SiH(NMe2)3 adsorbed on bare Co(0001), 1.19 intact molecules per nm² | rev-vdW-DF2 (remark: at best metastable, as a reacted form is lower in r2SCAN+rVV10) | shortest bond from adsorbate H to surface Co: 1.70 Å